VMo (Fd-3m); r2SCAN; shear modulus: 64 GPa; modulus of elasticity: 177 GPa
AlRuO4 (I41md); r2SCAN+U; maximum local moment m<sub>max</sub>: 1.53 Bohr magnetons; saturation magnetic polarisation J<sub>s</sub>: 0.00 T; ferromagnetic stabilization energy relative to the lowest competing magnetic order: -99 meV per magnetic atom
Bi3 Mo2 O12 Sc1 (C2/c, No. 15), (1 1 0) facet; r2SCAN; ionization potential (IP): 8.24 eV
Bi2O3 (R3); r2SCAN; calculated energy band gap: 2.56 eV; vs observed: Bi2O3 (phase not stated): band gap = 2.8 eV (300 K, direct)